With LC-ωPBE-D3(BJ)/SMD//B3LYP-D4, we obtain for acid hydrolysis of the W–O bond in the WO3 cluster model WO2(OH)-OWO2OH by aqueous H3O⁺ (microsolvated by 2 additional H2O, c(etchant) = 1 mol/L, bond hydrolysis) (remark: this method missed its lab check; the change with temperature is unreliable; rough, as its top isn't a saddle; the metal has fewer neighbors than in many solids, so may react far more easily than its film; the metal may hold too few waters; ωB97M-V's barriers on metals are below measured ones; forms with a further bridge, which can be much lower, were left out) a common logarithm of the transition-state theory (TST) rate per bond per second in 1 molar etchant at 80 °C of 8.4 and a common logarithm of the transition-state theory (TST) rate per bond per second in 1 molar etchant at 160 °C of 7.6.
Calculations on the aqueous-phase water attack that cleaves the Si-O bond of a low-k carbon-doped oxide model (the Si(CH3)(OH)2-OH cluster) (neat H₂O, associative path, 3 added explicit H₂O) with PBE0-D3(BJ)/SMD//B3LYP-D4 (remark: this method missed its lab check; the change with temperature is unreliable) yield a log10 k (Eyring, per bond, k in s⁻¹, 80 °C, pure water) of -5.0 and a log10 k (Eyring, per bond, k in s⁻¹, 160 °C, pure water) of -3.5.
Calculations on the aqueous cleavage of the Si-Si bond of SiH(OH)-Si on an edge of a ten-atom cage cut from silicon and capped with H, as on a (100) face (a cluster model of silicon) by acid hydrolysis with H3O⁺ (3 extra explicit H2O, [etchant] = 1 M, direct route, no adduct) with PBE0-D3(BJ)/SMD//B3LYP-D4 (remark: this method missed its lab check; the change with temperature is unreliable; probably too high, as the hydronium must stay beside the bond) yield a common logarithm of the transition-state theory (TST) rate per bond per second in 1 molar etchant at 80 °C of -8.7 and a common logarithm of the transition-state theory (TST) rate per bond per second in 1 molar etchant at 160 °C of -6.9.
With PBE0-D3(BJ)/SMD//B3LYP-D4, we obtain for aqueous Ga-O scission with H3PO4 as the etching species (Ga(OH)2(H2O)-OGa(OH)2(H2O) cluster for Ga2O3) (extra explicit waters: 3, etchant: 1 M, path: new group binds to the metal first) (remark: this method missed its lab check; the metal has fewer neighbors than in many solids, so may react far more easily than its film; the metal may hold too few waters; ωB97M-V's barriers on metals are below measured ones; forms with a further bridge, which can be much lower, were left out) a common logarithm of the transition-state theory (TST) rate per bond per second in 1 molar etchant at 25 °C of 8.3.
Calculations on aqueous Si-Br bond breaking on post-halogen-etch Si (SiH2(SiH3)-Br cluster) with HF as the attacking species (associative pathway, 3 additional explicit waters, etchant concentration 1 mol/L) with DLPNO-CCSD(T)/CBS//B3LYP-D4 plus ωB97M-V/SMD solvation (remark: this method missed its lab check; rough, as its top isn't a saddle) yield a common logarithm of the transition-state theory (TST) rate per bond per second in 1 molar etchant at 25 °C of 6.5.
With r2SCAN-D4/SMD//B3LYP-D4, we obtain for acidic hydrolytic cleavage of the Ge-Ge linkage in the Ge cluster model GeH(OH)2-GeH3 with aqueous H3O⁺ (3 extra explicit H2O, [etchant] = 1 M, direct route, no adduct) (remark: this method missed its lab check; the change with temperature is unreliable; probably too high, as the hydronium must stay beside the bond; ωB97M-V's barriers for Ge and SiGe are far above those from measured etch rates) a common logarithm of the transition-state theory (TST) rate per bond per second in 1 molar etchant at 80 °C of -15.8 and a common logarithm of the transition-state theory (TST) rate per bond per second in 1 molar etchant at 160 °C of -12.6.
With PBE0-D3(BJ)/SMD//B3LYP-D4, we obtain for the aqueous cleavage of the Si-O bond of Si(NH2)(OH)2-OSiH3 (a cluster model of silicon oxynitride) by F⁻ with NH4⁺ (3 further explicit waters, etchant at 1 mol/L, its parts already together, associative path) (remark: this method missed its lab check; the change with temperature is unreliable) a per-bond log10 TST rate (rate in s⁻¹) for 1 M preassociated etchant at T = 80 °C of 3.0.
With LC-ωPBE-D3(BJ)/SMD//B3LYP-D4, we obtain for the aqueous cleavage of the Si-O bond of Si(C(CH3)3)(OH)2-OSiH3 (a cluster model of a low-k film or a silane's monolayer) by HF2⁻ (associative pathway, 3 additional explicit waters, etchant concentration 1 mol/L) (remark: this method missed its lab check; the change with temperature is unreliable) a common logarithm of the transition-state theory (TST) rate per bond per second in 1 molar etchant at 80 °C of -0.7.
Calculations on the oxidative attack of H2SO5 in water on the Si–Si bond of SiH(OH)-Si at a (100)-type edge of the hydrogen-terminated Si10 cage model of silicon (stepwise oxidation by 1 molar preassociated etchant with 3 added explicit waters) with PBE0-D3(BJ)/SMD//B3LYP-D4 (remark: this method missed its lab check; the change with temperature is unreliable) yield a per-bond log10 TST rate (rate in s⁻¹) for 1 M preassociated etchant at T = 80 °C of -2.3 and a per-bond log10 TST rate (rate in s⁻¹) for 1 M preassociated etchant at T = 130 °C of -1.8.
With ωB97M-V/C-PCM//B3LYP-D4, we obtain for Si–O bond cleavage in the silicon oxynitride cluster model Si(OH)3-OSi(NH2)3 by H3PO4 in aqueous solution (associative pathway, 3 additional explicit waters, etchant concentration 1 mol/L) (remark: this method missed its lab check; the change with temperature is unreliable) a common logarithm of the transition-state theory (TST) rate per bond per second in 1 molar etchant at 80 °C of 2.2 and a common logarithm of the transition-state theory (TST) rate per bond per second in 1 molar etchant at 160 °C of 3.7.
Calculations on Si–Si bond cleavage by water in the Si cluster model Si(SiH3)(OH)2-SiH3 in the aqueous phase (without additional explicit water molecules, etchant 1 mol L⁻¹, direct path (no adduct)) with LC-ωPBE-D3(BJ)/SMD//B3LYP-D4 (remark: this method missed its lab check; the change with temperature is unreliable) yield a log10 k (Eyring, per bond, k in s⁻¹, 80 °C, pure water) of -10.4 and a log10 k (Eyring, per bond, k in s⁻¹, 160 °C, pure water) of -6.9.
Calculations on the aqueous cleavage of the Si-N bond of Si(CH2SiH3)(OH)2-NHSiH3 (a cluster model of SiCN) by water (helped by NH3) (3 further explicit waters, etchant at 1 mol/L, associative path) with r2SCAN-D4/SMD//B3LYP-D4 (remark: this method missed its lab check; the change with temperature is unreliable; ωB97M-V's Si-N barriers are far below those from measured etch rates) yield a common logarithm of the transition-state theory (TST) rate per bond per second in 1 molar etchant at 80 °C of 2.1.
Calculations on the aqueous cleavage of the Si-H bond of Si(SiH3)3-H (a cluster model of silicon) by OH⁻ (no further explicit waters, etchant at 1 mol/L, associative path) with ωB97M-V/C-PCM//B3LYP-D4 (remark: this method missed its lab check; the change with temperature is unreliable; with so few waters the barrier may be far off) yield a common logarithm of the transition-state theory (TST) rate per bond per second in 1 molar etchant at 80 °C of 6.2.
Calculations on the aqueous cleavage of the Si-O bond of SiF-O at a corner of the cage Si4O6, whose other corners bear H (a cluster model of SiO2) by F⁻ (associative pathway, 3 additional explicit waters, etchant concentration 1 mol/L) with r2SCAN-D4/SMD//B3LYP-D4 (remark: this method missed its lab check; the change with temperature is unreliable) yield a common logarithm of the transition-state theory (TST) rate per bond per second in 1 molar etchant at 80 °C of 6.5.
Calculations on the aqueous cleavage of the Si-Si bond of SiF3-Si(SiH3)(GeH3)2 (a cluster model of SiGe) by HF (3 further explicit waters, etchant at 1 mol/L, associative path) with r2SCAN-D4/SMD//B3LYP-D4 (remark: this method missed its lab check; the change with temperature is unreliable; B3LYP-D4 and ωB97M-V disagree, so the saddle may be misplaced; a lower path may exist) yield a common logarithm of the transition-state theory (TST) rate per bond per second in 1 molar etchant at 80 °C of 0.1.
With PBE0-D3(BJ)/SMD//B3LYP-D4, we obtain for ClO⁻-mediated Ge–H bond oxidation of the SiGe model cluster Ge(SiH3)3–H in aqueous solution (microsolvated by 3 additional waters, 1 mol/L etchant, concerted oxidation) (remark: this method missed its lab check; the change with temperature is unreliable; B3LYP-D4 and ωB97M-V disagree, so the saddle may be misplaced; only the oxidant's O transfer was searched, and its Cl transfer may be much faster; ωB97M-V's barriers for Ge and SiGe are far above those from measured etch rates) a common logarithm of the transition-state theory (TST) rate per bond per second in 1 molar etchant at 80 °C of -1.4.
Calculations on Si–O bond cleavage in the silicon oxynitride cluster model Si(OH)3-OSi(NH2)3 by HF2⁻ in aqueous solution (associative pathway, 3 additional explicit waters, etchant concentration 1 mol/L) with PBE0-D3(BJ)/SMD//B3LYP-D4 (remark: this method missed its lab check; the change with temperature is unreliable) yield a common logarithm of the transition-state theory (TST) rate per bond per second in 1 molar etchant at 80 °C of 5.3.
Calculations on the Si-Si oxidation step for Si in NH3/H2O2/H2O solution (cluster model: SiF3-SiH3) (stepwise oxidation by 1 molar preassociated etchant with 3 added explicit waters) with ωB97M-V/C-PCM//B3LYP-D4 (remark: this method missed its lab check; the change with temperature is unreliable; a deeper minimum may come first, from which it would be higher) yield a per-bond log10 TST rate (rate in s⁻¹) for 1 M preassociated etchant at T = 80 °C of 5.7.
Calculations on aqueous Ge-O scission with H3PO4 as the etching species (Ge(OH)-OGeOH cluster for GeO) (associative pathway, 3 additional explicit waters, etchant concentration 1 mol/L) with r2SCAN-D4/SMD//B3LYP-D4 (remark: this method missed its lab check; the change with temperature is unreliable; counts from a minimum that may not be reached; rough, as its top isn't a saddle) yield a common logarithm of the transition-state theory (TST) rate per bond per second in 1 molar etchant at 80 °C of 7.9 and a common logarithm of the transition-state theory (TST) rate per bond per second in 1 molar etchant at 160 °C of 8.6.
With LC-ωPBE-D3(BJ)/SMD//B3LYP-D4, we obtain for the aqueous cleavage of the Si-Si bond of Si(OH)3-SiH2PH2 (a cluster model of phosphorus-doped silicon) by HF (3 further explicit waters, etchant at 1 mol/L, associative path) (remark: this method missed its lab check; the change with temperature is unreliable) a common logarithm of the transition-state theory (TST) rate per bond per second in 1 molar etchant at 80 °C of -2.1.
Calculations on the aqueous-phase oxidation of SiH(SiH3)2-SiH3 (a model cluster for silicon) by HO2⁻ at the Si-Si bond (+1 explicit H2O, [etchant] = 1 M, multi-step oxidation mechanism) with r2SCAN-D4/SMD//B3LYP-D4 (remark: this method missed its lab check; the change with temperature is unreliable; with so few waters the barrier may be far off) yield a common logarithm of the transition-state theory (TST) rate per bond per second in 1 molar etchant at 80 °C of 7.5.
With ωB97M-V/C-PCM//B3LYP-D4, we obtain for the aqueous oxidation of the Ge-Si bond of GeH(SiH3)(OH)-SiH3 (a cluster model of SiGe) by HO2⁻ (3 further explicit waters, etchant at 1 mol/L, multistep oxidation) (remark: this method missed its lab check; the change with temperature is unreliable; ωB97M-V's barriers for Ge and SiGe are far above those from measured etch rates) a common logarithm of the transition-state theory (TST) rate per bond per second in 1 molar etchant at 80 °C of 6.9.
With ωB97M-V/C-PCM//B3LYP-D4, we obtain for the aqueous oxidation of the Ge-Ge bond of GeH(OH)2-GeH3 (a cluster model of germanium) by ClO⁻ (3 further explicit waters, etchant at 1 mol/L, multistep oxidation) (remark: this method missed its lab check; the change with temperature is unreliable; only the oxidant's O transfer was searched, and its Cl transfer may be much faster; ωB97M-V's barriers for Ge and SiGe are far above those from measured etch rates) a common logarithm of the transition-state theory (TST) rate per bond per second in 1 molar etchant at 80 °C of 0.2.
Calculations on Si-O bond breaking by H2PO4⁻(aq) in SiO2 modeled as a Si(OSiH3)2(OH)-OH cluster (associative pathway, 3 additional explicit waters, etchant concentration 1 mol/L) with ωB97M-V/C-PCM//B3LYP-D4 (remark: this method missed its lab check; the change with temperature is unreliable) yield a common logarithm of the transition-state theory (TST) rate per bond per second in 1 molar etchant at 80 °C of 4.8 and a common logarithm of the transition-state theory (TST) rate per bond per second in 1 molar etchant at 160 °C of 4.3.
With ωB97M-V/C-PCM//B3LYP-D4, we obtain for aqueous Si-O scission with H3PO4 as the etching species (SiF3-OSiH3 cluster for SiO2) (1 extra explicit H2O, 1 M etchant, associative mechanism) (remark: this method missed its lab check; the change with temperature is unreliable) a common logarithm of the transition-state theory (TST) rate per bond per second in 1 molar etchant at 80 °C of 3.1 and a common logarithm of the transition-state theory (TST) rate per bond per second in 1 molar etchant at 160 °C of 3.0.
Calculations on Si–Si scission by aqueous HF/H3O⁺ in SiF3-SiH3 (Si cluster model) (associative reaction path, 1 M etchant as a preformed complex, 3 added explicit waters) with r2SCAN-D4/SMD//B3LYP-D4 (remark: this method missed its lab check; the change with temperature is unreliable) yield a per-bond log10 TST rate (rate in s⁻¹) for 1 M preassociated etchant at T = 80 °C of -7.9.
Calculations on the aqueous cleavage of the Si-Ge bond of Si(OH)3-GeH3 (a cluster model of SiGe) by water (helped by H3PO4) (3 further explicit waters, etchant at 1 mol/L, associative path) with ωB97M-V/C-PCM//B3LYP-D4 (remark: this method missed its lab check; the change with temperature is unreliable; ωB97M-V's barriers for Ge and SiGe are far above those from measured etch rates) yield a common logarithm of the transition-state theory (TST) rate per bond per second in 1 molar etchant at 80 °C of -1.7 and a common logarithm of the transition-state theory (TST) rate per bond per second in 1 molar etchant at 160 °C of -1.0.
Calculations on aqueous In-P scission with HF as the etching species (In(OH)2(H2O)-PH2 cluster for InP) (no extra explicit H2O, [etchant] = 1 M, pathway where the new group coordinates to the metal first) with PBE0-D3(BJ)/SMD//B3LYP-D4 (remark: this method missed its lab check; the metal has fewer neighbors than in many solids, so may react far more easily than its film; the metal may hold too few waters; ωB97M-V's barriers on metals are below measured ones) yield a common logarithm of the transition-state theory (TST) rate per bond per second in 1 molar etchant at 25 °C of -3.3.
Calculations on the Ge–Ge bond-breaking reaction of NH4⁺/HF2⁻ with GeH(GeH3)(OH)-GeH3, a cluster model for germanium, in water (3 more waters included explicitly, 1 mol dm⁻³ etchant with its components already associated, proceeds directly with no adduct) with LC-ωPBE-D3(BJ)/SMD//B3LYP-D4 (remark: this method missed its lab check; the change with temperature is unreliable; a lower path may exist; ωB97M-V's barriers for Ge and SiGe are far above those from measured etch rates) yield a per-bond log10 TST rate (rate in s⁻¹) for 1 M preassociated etchant at T = 80 °C of -11.2.
Calculations on the aqueous cleavage of the Ge-Si bond of Ge(OH)-Si at a corner of a ten-atom cage cut from silicon and capped with H, as on a (111) face, with Si elsewhere (a cluster model of SiGe) by F⁻ (3 extra explicit H2O, [etchant] = 1 M, direct route, no adduct) with ωB97M-V/C-PCM//B3LYP-D4 (remark: this method missed its lab check; the change with temperature is unreliable; ωB97M-V's barriers for Ge and SiGe are far above those from measured etch rates) yield a common logarithm of the transition-state theory (TST) rate per bond per second in 1 molar etchant at 80 °C of -10.2.
With r2SCAN-D4/SMD//B3LYP-D4, we obtain for the aqueous oxidation of the Ga-As bond of Ga(OH)2(H2O)-AsH2 (a cluster model of GaAs) by H2O2 (6 further explicit waters, etchant at 1 mol/L, multistep oxidation) (remark: this method missed its lab check; the change with temperature is unreliable; the metal has fewer neighbors than in many solids, so may react far more easily than its film; the metal may hold too few waters; ωB97M-V's barriers on metals are below measured ones) a common logarithm of the transition-state theory (TST) rate per bond per second in 1 molar etchant at 80 °C of 4.7.
With ωB97M-V/C-PCM//B3LYP-D4, we obtain for aqueous Si-O scission with H3PO4 as the etching species (Si(GeH3)3-OH cluster for SiGe) (3 extra explicit H2O, [etchant] = 1 M, direct route, no adduct) (remark: this method missed its lab check; the change with temperature is unreliable) a common logarithm of the transition-state theory (TST) rate per bond per second in 1 molar etchant at 80 °C of 0.3 and a common logarithm of the transition-state theory (TST) rate per bond per second in 1 molar etchant at 160 °C of 0.6.